Crystal; Symmetry; Method; Result
technetium ruthenium antimonide Tc5RuSb; P-1, no. 2; r²SCAN; calculated VBM–CBM gap 0.00 eV
scandium titanium tungsten silicide Sc3TiW6Si8; P21, no. 4; GGA-PBEsol; mean atomic volume 15.1 A^3/atom